Computed values

Task: estimate the r2SCAN+rVV10 shifted to the HSE06 gap result for C7H8Cl3N (P21/c).
Answer: direct absorption edge (α = 1 μm⁻¹) 3.98 eV, computed absorption onset relative to the band gap 0.07 eV, direct absorption edge (α = 10 μm⁻¹) 4.04 eV, α at 589 nm (direct transitions only) 0.00 per μm and limiting efficiency of a 0.5-micrometre-thick solar cell based on the direct absorption spectrum 0.0 %

Task: estimate the r2SCAN+rVV10 result for C24H30Cl2N6Pd (P-1).
Answer: main component Vzz of the EFG tensor at Cl 18.3 ×10²¹ V/m², Cl-site field-gradient asymmetry parameter 0.23, Cl quadrupolar coupling magnitude 36.2 MHz and Cl NQR frequency ν_NQR (highest line) 18.2 MHz